First-principles data

| compound | space group | system | theory | remark | result |
|---|---|---|---|---|---|
| (0001)-oriented β-Si3N4 with surface concentrations of 6.0 × 10¹⁴ NH2/cm² and 6.0 × 10¹⁴ NH/cm² | - | Ru atom (in C8H8O2Ru; bonded to 6 C, and to N of the surface) of the adsorbed product of the step Ru(chd)(CO)3 → Ru(chd)(CO)2* + CO (chd = 1,3-cyclohexadiene), surface coverage 0.67 nm⁻² | r²SCAN ΔSCF on r²SCAN+rVV10 geometries | not checked against measurements; the product may have lower forms; less sure for a transition metal in a compound | core-level Ru 3d5/2 binding-energy shift (relative to Ru bonded to 7 C in gaseous Ru(chd)(CO)3) -2.41 eV; initial-state part of the Ru 3d5/2 shift (relative to Ru bonded to 7 C in gaseous Ru(chd)(CO)3) -1.61 eV; final-state (screening) part of the Ru 3d5/2 shift (relative to Ru bonded to 7 C in gaseous Ru(chd)(CO)3) -0.80 eV |
| zincblende SiGe | - | Ga(Si)-Sb(Si) complex, an ordered alloy, charge 0, atom: Ga with 4 Ge at 2.41 to 2.42 Å, part of the defect | r²SCAN ΔSCF | such values missed their lab check, which had only other elements; one k-point can split like atoms by about 0.3 eV | core-level Ga 2p binding-energy shift (relative to Ga on Si's site at charge -1) 0.30 eV; initial-state part of the Ga 2p shift (relative to Ga on Si's site at charge -1) 0.30 eV; final-state (screening) part of the Ga 2p shift (relative to Ga on Si's site at charge -1) 0.00 eV |
| freestanding HfO2 membrane with (100) faces and 6 cation layers, derived from the antipolar orthorhombic Pbca polymorph | - | indexing cell 10.0 Å × 5.2 Å × 5.0 Å, HF uptake of 2 per 26 Å² per side | LDA on r²SCAN+rVV10 geometries | not checked against measurements | surface energy (mean of both faces, relative to the crystal and free HF at 0 K) -1.04 J/m²; energy relative to the bulk monoclinic (P21/c) phase and free HF at 0 K -254.6 meV per cation; energy of the crystal that it was cut from relative to the bulk monoclinic (P21/c) phase 28.9 meV per cation; energy change from the bare film (per HF taken up, negative if favorable) -2.630 eV |
| non-crystalline In-Ga oxide of metal composition In:Ga = 1:2 | - | In atom (neighbours O at 2.04, 2.13, 2.14, 2.23 and 2.23 Å; nearest metal Ga at 2.95 Å; 4.39 Å from the defect) at an O vacancy (charge +1; the missing O was bonded to 1 In and 2 Ga; nearest metals Ga at 1.8 Å, Ga at 1.9 Å, In at 2.0 Å, Ga at 3.0 Å and Ga at 3.3 Å) | HSE06 on r²SCAN geometries | a learned potential made the glass; this form is never the stable one in HSE06 | net s spin on the atom (in its PAW sphere) 0.005 electrons; net p spin on the atom (in its PAW sphere) 0.002 electrons; net d spin on the atom (in its PAW sphere) 0.000 electrons |
| Bi2Ir2O7 | Fd-3m | r2SCAN-relaxed structure | HSE06 + Boltzmann transport with a constant mean free path | the same calculation in r2SCAN missed its lab check | apparent carrier density from the size of the mean Hall coefficient at 295 K 1.53 ×10²² cm⁻³; Hall mobility at 295 K per nm of mean free path 1.77 cm²/(V s) |
| non-crystalline In-Ga oxide of metal composition In:Ga = 2:1 | - | O atom (neighbours In at 2.13 Å (which has 6 O), In at 2.16 Å (6 O), In at 2.17 Å (6 O), In at 2.35 Å (6 O); 2.87 Å from the defect) at interstitial H (charge -1; as H on metal; nearest metals In at 1.8 Å, In at 2.2 Å, In at 2.5 Å, In at 3.0 Å and In at 3.2 Å) | r2SCAN | not checked against measurements; a learned potential made the glass; usually not the lowest form at this charge; includes a lasting rearrangement of the glass; without the cell's charged background, about 0.2 eV higher per unit of positive charge; with the core hole its sign may differ | initial-state O 1s binding-energy shift (relative to its element's mean in the defect-free film) 0.15 eV; initial-state O 1s binding-energy shift (relative to the same atom without the defect) 0.44 eV |
| Ga2O3 with an amorphous structure | - | O atom (bonded to 3 Ga; 2.48 Å from the defect) at interstitial H (charge -1; as a hydroxyl; nearest metals Ga at 2.4 Å, Ga at 2.4 Å, Ga at 2.8 Å, Ga at 3.0 Å and Ga at 3.3 Å) | r2SCAN | such values missed their lab check; a learned potential made the glass; metals trap two of the electrons, and in HSE06 such forms are almost never as stable as charge +1; includes a lasting rearrangement of the glass | quadrupole coupling C_Q of ¹⁷O 4.85 MHz; field-gradient asymmetry η 0.49 |
| gas-phase reaction Rh(allyl)3 → Rh(allyl)2 + allyl | - | - | ωB97M-V//PBE0-D3(BJ) | not checked against measurements; unsure, as CCSD(T) disagrees | bond dissociation enthalpy at 298 K 203.5 kJ/mol; Gibbs energy of reaction at 298 K and 1 bar 146 kJ/mol; Gibbs energy of reaction at 500 K and 1 bar 107 kJ/mol; Gibbs energy of reaction at 700 K and 1 bar 69 kJ/mol |
| amorphous-phase Si2N2O | - | reaction Si-N + H2O → Si-OH + H-N of one molecule with one Si-N bond, reactant complex, one representative bond of original length 1.75 Å between the attacked Si (bound to 4 N) and the leaving N (bound to 3 Si, at 109° and 121° to the bond) | r²SCAN+rVV10 | a learned potential made the glass | Bader charge of the attacked Si 3.07 e; Bader charge of the leaving N -2.27 e; Bader charge of the molecule's O -1.28 e; Bader charge of the transferred H 0.61 e |
| neutral Ga atom interacting with a neutral I atom in vacuum | - | lowest electronic state found, classical scattering, repulsive part of the potential, I projectile on a stationary Ga target, lab-frame energy | scalar-relativistic r²SCAN | not checked against measurements | nuclear stopping cross section (at 282 eV) 603 eV Å²; nuclear stopping cross section (at 846 eV) 1140 eV Å²; nuclear stopping cross section (at 2820 eV) 2140 eV Å²; nuclear stopping cross section (at 8460 eV) 3350 eV Å² |
| TiAl3 | I4/mmm | interstitial fluorine diffusion | RPBE on rescaled r²SCAN geometries | not checked against measurements | migration barrier for diffusion in three dimensions (without zero-point energy) 0.62 eV; migration barrier for diffusion in three dimensions (with zero-point energy from r2SCAN) 0.61 eV |
| gas-phase reaction HfCpCl3 + Si(NH2)4 → Hf(NHSi(NH2)3)Cl3 + CpH | - | second reactant: a molecular model of an amino group; surface modeled: silicon nitride | PBE0-D3(BJ)//ωB97X-D3(BJ) | not checked against measurements; another of the model's groups binds in the highest saddle, which may lie too low | activation enthalpy at 298 K (from separated reactants, singlet path) 40.5 kJ/mol |
| GaSb | - | Sn(Ga), defect charge +1, concentration 1e20 cm⁻³, carrier-phonon scattering not included | PBEsol (partly with r²SCAN force constants) + T-matrix and Boltzmann transport | the same calculation in r2SCAN missed its lab check on dopants that give free carriers; the defect's scattering is probably a little low; the host's gap nearly or wholly closes in this functional | lattice thermal conductivity at 300 K (free paths limited by boundaries to 20 nm) 3.77 W/(m K); lattice thermal conductivity at 300 K (free paths limited by boundaries to 100 nm) 8.03 W/(m K); lattice thermal conductivity at 300 K (free paths limited by boundaries to 1000 nm) 15.6 W/(m K) |
| C | Fd-3m | W on C's site | HSE06 | - | zero phonon line (electron capture at charge +1) 4.05 eV; relaxation energy (electron capture at charge +1) 0.18 eV; mean phonon energy (electron capture at charge +1) 95 meV; lower bound on the Huang Rhys factor (electron capture at charge +1) 1.9; classical barrier to nonradiative capture (electron capture at charge +1) 20.66 eV; emission peak if radiative (electron capture at charge +1) 3.87 eV |
| amorphous In-Ga-Zn oxide (In:Ga:Zn = 2:2:1) | - | In atom (bonded to 6 O; to 5 O without the defect; 2.94 Å from the defect) at interstitial H (charge -1; as a hydroxyl; nearest metals In at 2.6 Å, Ga at 2.7 Å, In at 2.8 Å, In at 2.9 Å and In at 2.9 Å) | HSE06 on r²SCAN geometries | such values missed their lab check, which had only other elements; a learned potential made the glass; the structure isn't a minimum in HSE06; metals trap two of the electrons, and in HSE06 such forms are almost never as stable as charge +1; includes a lasting rearrangement of the glass; the sign means little, as η is near 1 | quadrupole coupling C_Q of ¹¹⁵In 187 MHz |
| r-TiAl2 | - | - | rev-vdW-DF2 | - | harmonic enthalpy of formation at 298 K -0.436 eV/atom |
| HfSiO4 | I4_1/amd | P(Si)-Va(Hf) complex, charge -1, C1 symmetry, local vibrational mode: the 2nd highest of 2 found about its light atoms, in a phonon gap | RPBE at r²SCAN's lattice | its lab check passed, but had no case like this; further local modes may be missing; may lie within the host's longitudinal optical band | harmonic wavenumber 700 cm-1 |
| initially clean Mo(110) with 3.6 H atoms added per nm² | - | recoil ejection of Mo from the surface, kick along the outward normal to the Mo atom, which has 10 Mo-Mo and 1 Mo-H bonds to the surface and lies 1.07 Å below the highest atom, 0.84 nm² cell at 0 K | RPBE on r²SCAN geometries | the same calculation in r2SCAN missed its lab check on differences between elements' cohesive energies | frozen-atom removal energy (to take neutral Mo far away with every atom frozen) 7.22 eV |
| gaseous WOF2 | - | name: difluorooxotungsten | ωB97X-D3(BJ) | - | zero-point energy 0.194 eV |
| 1T-HfS2 | P-3m1 | P(i), dopant-favourable growth limit, μ_P − μ_P(elemental) = 0 eV | r²SCAN+rVV10 with HSE06 band edges | a lower state may be missing; not checked against measurements | formation energy with Fermi level at valence band top (charge +1) 1.54 eV; formation energy with Fermi level at valence band top (charge 0) 3.27 eV; formation energy with Fermi level at valence band top (charge -1) 4.31 eV |
| pseudomorphic Zn on 1L-WSe2 | - | 3 atomic layers | r²SCAN+rVV10 | - | work function 4.44 eV; shortest distance from the first layer to substrate Se 2.65 Å; Bader charge per atom of the first layer 0.14 e; magnitude of the top layer's Hirshfeld spin moment per atom 0.00 μB |
| AlMe2Cl adsorbed on bare θ-TaN(0001), ending in Ta | - | intact molecule, surface coverage 1.12 nm^-2 | r²SCAN+rVV10 | the surface is metastable, as it has a lower form; at best metastable, as a reacted form is lower in r2SCAN+rVV10 | shortest bond from adsorbate Al to surface Ta 2.73 Å; shortest bond from adsorbate C to surface Ta 2.68 Å; shortest bond from adsorbate Cl to surface Ta 2.60 Å; shortest bond from adsorbate H to surface Ta 2.21 Å; largest change in Al-Cl bond length on adsorption 0.137 Å; largest change in Al-C bond length on adsorption 0.049 Å |
| amorphous SiO2 with 4.1 OH per nm² | - | reaction O-[C5H13O2Si]* + MoO2Cl2 → O-MoOCl2(O[C5H13O2Si])* at a full inhibitor layer of trimethoxy(propyl)silane (bound by Si(nPr)(OMe)3 + H* → SiC5H13O2* + CH4O; 2.8 per nm²), 1.45 nm² cell, gas at 10 Pa | transition-state theory on ωB97M-V//r²SCAN+rVV10 | not checked against measurements; one patch of a glass that a learned potential made; the slab has a lower form; with estimated vibrations | log10 of the rate constant of the reaction from the adsorbed state in s⁻¹ (400 °C) 1.4 |
| Hf single atom on divacancy-defective freestanding h-BN monolayer | - | - | r²SCAN+rVV10 | this method missed its lab check | binding energy (at its deepest site, against the free atom, positive if bound) 9.70 eV; energy relative to the free atom (at the transition state for passing through) -8.60 eV; energy relative to bulk Hf (at its deepest site) -3.02 eV; energy relative to bulk Hf (at the transition state for passing through) -1.92 eV; energy relative to an adatom on the pristine sheet (at its deepest site) -8.84 eV; energy relative to an adatom on the pristine sheet (at the transition state for passing through) -7.74 eV |
| the reaction Si(CH3)3* → Si(CH3)2* + CH3* on Al-terminated θ-CuAl2(001) | - | - | r²SCAN+rVV10//rev-vdW-DF2 | the same calculation in rev-vdW-DF2 missed its lab check | activation barrier from the adsorbed reactant 0.98 eV |
| one Ti atom on free-standing graphene with a single C vacancy | - | - | rev-vdW-DF2 on r²SCAN+rVV10 geometries | the same calculation in r2SCAN+rVV10 missed its lab check | binding energy (at its deepest site, against the free atom, positive if bound) 8.11 eV; energy relative to the free atom (at the transition state for passing through) -4.35 eV; energy relative to an adatom on the pristine sheet (at its deepest site) -6.35 eV; energy relative to an adatom on the pristine sheet (at the transition state for passing through) -2.59 eV |
| c-BN | - | C(N), defect charge -1, concentration 1e20 cm⁻³, carrier-phonon scattering not included | PBEsol (partly with r²SCAN force constants) + T-matrix and Boltzmann transport | the same calculation in r2SCAN missed its lab check on dopants that give free carriers; the defect's scattering is probably a little low | mean phonon-defect scattering rate (3 THz) 0.0016 ns⁻¹; mean phonon-defect scattering rate (4 THz) 0.0057 ns⁻¹; mean phonon-defect scattering rate (6 THz) 0.033 ns⁻¹; mean phonon-defect scattering rate (8 THz) 0.10 ns⁻¹; mean phonon-defect scattering rate (12 THz) 0.44 ns⁻¹; mean phonon-defect scattering rate (16 THz) 1.6 ns⁻¹ |
| reaction Si(CH3)3(N(C(CH3)(NCH(CH3)2))(CH(CH3)2))* → Si(CH3)2(N(C(CH3)(NCH(CH3)2))(CH(CH3)2))* + CH3* on Cu(111) | - | - | optB88-vdW//rev-vdW-DF2 | the same calculation in rev-vdW-DF2 missed its lab check; the surface itself rearranges | activation barrier from the adsorbed reactant 2.16 eV; energy of the transition state relative to the gas-phase reactant 1.05 eV |
| gaseous MnCl(CO)4 | - | name: tetracarbonylchloromanganese | binary-encounter-Bethe (BEB) theory on Hartree-Fock orbitals with an ωB97M-V threshold | not checked against measurements; its ionization threshold is unsure; Hartree-Fock's electronic state may differ from DFT's | peak total electron-impact ionization cross section 15.8 Å²; electron energy at the peak of the ionization cross section 96 eV |
| amorphous Ga-Zn oxide (Ga:Zn = 1:1) | - | O atom (bonded to 1 Ga and 3 Zn at 1.85 to 2.43 Å), defect-free, quenched sample 1 | HSE06 on r²SCAN geometries | such values missed their lab check; a learned potential made the glass | quadrupole coupling C_Q of ¹⁷O 4.16 MHz |
| an isolated pair of neutral C and Fe atoms | - | lowest electronic state found, the interaction energy over the bare nuclei's repulsion | scalar-relativistic r²SCAN | not checked against measurements | screening function (0.8 Å apart) 0.0176; screening function (0.9 Å apart) 0.0102; screening function (1 Å apart) 0.00540; screening function (1.1 Å apart) 0.00218; screening function (1.2 Å apart) -7.25e-06; screening function (1.3 Å apart) -0.00145 |
| polar Pca21 ZrO2 containing 6.25 La atoms per 100 cation sites and 1.56 compensating vacancies per 100 O sites (dopants successively filling adjacent cation sheets normal to [001]) | - | variable-cell relaxation to zero stress, Zr30La2O63 supercell | r²SCAN+rVV10 | not checked against measurements | Hill bulk modulus 188 GPa; Hill shear modulus 97 GPa |